Simulation summary

Ta3VFe2 (P4/mmm) | r2SCAN with spin–orbit coupling | V orbital magnetic moment (spin quantization axis along c): -0.127 μB | Fe orbital magnetic moment (spin quantization axis along c): 0.035 μB | mL(V) with spins along the a direction: -0.089 μB